Cr4GeSe8 (space group R-3m) / r²SCAN / magnetic moment at the Ge site -0.03 Bohr magnetons
FeRuRhSn (space group F-43m) / r²SCAN / magnetic moment at the Fe site 3.40 Bohr magnetons / magnetic moment at the Ru site 0.85 Bohr magnetons / magnetic moment at the Rh site 0.52 Bohr magnetons
Li4Y3MnSe8 (space group R-3m) / r²SCAN / magnetic moment at the Mn site 4.12 Bohr magnetons
TaVMn2Fe2Ge2 (space group P-4m2) / r²SCAN / magnetic moment at the Ta site -0.47 Bohr magnetons / magnetic moment at the V site -1.70 Bohr magnetons / magnetic moment at the Mn site 3.13 Bohr magnetons / magnetic moment at the Fe site 2.54 Bohr magnetons